Computed values

| Formula | Space group | Method | EFG Vzz (Hg) [×10²¹ V/m²] | ηQ(Hg) | Magnitude of CQ(Hg) [MHz] | Highest pure quadrupole resonance frequency of mercury [MHz] |
|---|---|---|---|---|---|---|
| monoclinic Rb4HgBr7 | No. 12 | r2SCAN+rVV10 | 44.6 | 0.96 | 418 | 239 |